Calculated properties

## AlTaCSi (R3m)
PET-OMat-S (machine-learned potential) results
shear modulus (Hill average): 82.97 GPa
Young's modulus (Hill average): 212.3 GPa
elastic constant C11: 282.9 GPa
elastic constant C12: 110.3 GPa
elastic constant C13: 92.20 GPa
elastic constant C33: 289.5 GPa

## GeSi3 (P-4m2)
GGA-PBE results
shear modulus (Hill average): 59.63 GPa
Young's modulus (Hill average): 143.9 GPa
elastic constant C11: 169.7 GPa
elastic constant C12: 25.35 GPa
elastic constant C13: 51.53 GPa

## NbHfGe2 (R-3m)
PET-OMat-S (machine-learned potential) results
shear modulus (Hill average): 38.08 GPa
Young's modulus (Hill average): 104.2 GPa
elastic constant C11: 182.2 GPa
elastic constant C12: 82.88 GPa
elastic constant C13: 124.7 GPa
elastic constant C33: 168.1 GPa

## Nb3Ti3C4Si2 (P3m1)
SevenNet-l3i5 (machine-learned potential) results
shear modulus (Hill average): 97.87 GPa
Young's modulus (Hill average): 251.0 GPa
elastic constant C11: 326.4 GPa
elastic constant C12: 134.1 GPa
elastic constant C13: 136.3 GPa
elastic constant C33: 270.3 GPa

## NiPtFeMn (P3m1)
MACE-MPA-0 (machine-learned potential) results
shear modulus (Hill average): 64.41 GPa
Young's modulus (Hill average): 168.3 GPa
elastic constant C11: 239.2 GPa
elastic constant C12: 107.1 GPa
elastic constant C13: 78.93 GPa
elastic constant C33: 296.4 GPa

## B3 ZnO
PET-MAD-S 1.6+D3(BJ) (machine-learned potential) results
shear modulus (Hill average): 38.32 GPa
Young's modulus (Hill average): 105.9 GPa
elastic constant C11: 172.3 GPa
elastic constant C12: 138.8 GPa
elastic constant C44: 65.96 GPa
Poisson's ratio (Hill average): 0.382
measured: ZnO (P63mc): shear modulus = 44.3 GPa, Young's modulus = 124 GPa (298 K); ZnO (zincite, P63mc): Poisson's ratio = 0.357

## rutile TiO2 (P4_2/mnm)
r²SCAN results
shear modulus (Hill average): 119.8 GPa
Young's modulus (Hill average): 307.1 GPa
energy relative to the C2/m structure: 12.62 meV/atom
Poisson's ratio (Hill average): 0.282
measured: shear modulus = 108.1 GPa (rutile, isotropic polycrystalline average), Young's modulus = 283 GPa (rutile, ceramic), Poisson's ratio = 0.28 (296 K, purity 99.6%, sample density 4.01 g/cm3)

## CaBaSn2O6 (P4/mmm)
MACE-MPA-0 (machine-learned potential) results
shear modulus (Hill average): 80.13 GPa
Young's modulus (Hill average): 202.3 GPa
elastic constant C11: 262.8 GPa
elastic constant C12: 87.45 GPa
elastic constant C13: 77.53 GPa
elastic constant C33: 266.6 GPa